Calculated properties

* La2YF3At6 [Cm]: LDA (remark: doubtful) average electron effective mass 0.87 m_e
* MgAsSe<sub>2</sub>Br [C2/m, no. 12]: r2SCAN average electron effective mass 0.34 m_e
* Na<sub>2</sub>YSbTe<sub>4</sub> [P2/m, no. 10]: r2SCAN (remark: doubtful) average electron effective mass 0.21 m_e
* GaPS2TeSe [P1]: SCAN average electron effective mass 0.83 m_e
* Li2ZnGeS4 [I-42m, tetragonal]: r2SCAN+D3(BJ)-ATM (remark: doubtful) average electron effective mass 0.42 m_e
* Ba3Ga2O6 [I4/mmm]: TASK average electron effective mass 0.43 m_e
* InBPSb [R3m, no. 160]: PBEsol average electron effective mass 0.31 m_e
* Zn<sub>2</sub>Cd<sub>3</sub>In<sub>2</sub>S<sub>8</sub> [F222, no. 22]: PBEsol average electron effective mass 0.15 m_e